First-principles data

## Si, Si$_\text{i}$ defect, charge +1, spin 1/2, about C3v symmetry, nucleus: Si with 4 Si at 2.35 to 2.36 Å, 5.68 Å from the atom with the most spin, mean of 3 alike
DD-PBE0 on HSE06 geometries results
remark: this charge is never the stable one; the isotropic part lacks core polarization
isotropic ²⁹Si hyperfine parameter A$_{iso}$: -20.2 MHz
anisotropic HF interaction constant b for ²⁹Si (defined by A∥ = a + 2b): -0.18 MHz